Calculated properties

At the DFT-LDA level, cubic Pb2Ca6NF (Fm-3m, #225) shows a volume per atom of 22.2 A^3/atom.
At the HISS level, rhombohedral W2NbB6 (R-3m, #166) shows an incompressibility of 341 GPa.
According to optPBE-vdW, tetragonal ScNa2BO4 (I-4, #82) has a volume per atom of 12.1 A^3/atom.
At the DFT-LDA level, tetragonal GaAgCa2Te4 (I-42m, #121) shows a mh* (harmonic average over directions) of 1.374 mₑ.